First-principles data

We ran r2SCAN, for the best-conducting or the mean polarisation on Heusler InCu2Y (remark: above a zero of ε1 at 1.72 eV that is too damped to count) and found that its lowest plasmon energy for the most conductive or the average polarisation is 13.14 eV.